Computed values

Task: estimate the RPBE//r2SCAN+rVV10 result for the etch step (*Si)2(*SiCl)GeCl + HCl(g) → (*Si)2GeCl2 + *SiHCl (HCl breaking the Ge-Si dimer bond) on Si₀.₅Ge₀.₅(100)(2×1) with one Cl per dimer atom (initial bond lengths at one Ge site: Ge–Cl 2.16 Å, Ge–Si 2.40, 2.41, 2.46 Å, cell area 1.22 nm²) (remark: not checked against measurements; one random arrangement of the alloy).
Answer: adsorption energy before reaction (negative if bound) 0.04 eV and reaction energy (from the separated reactants to the product) 1.10 eV

Task: estimate the r2SCAN+rVV10 result for rutile TiO2 with 1 Al for Ti and 1 interstitial H in 8 formula units (lowest arrangement found, stress-free, space group P1) (remark: not checked against measurements).
Answer: theoretical band gap 2.5 eV